First-principles data

According to GFN1-xTB (tight binding), trigonal Ge7C (P3m1) (remark: without LO-TO splitting) has a maximum zone-center phonon frequency (no LO-TO splitting) of 525 cm^-1.